Al(CH₃CH(CH₃)O)(CH₃) adsorbed on Al-terminated Al₃Ti(110); rev-vdW-DF2; C-O bond length of the adsorbed species 1.46 Å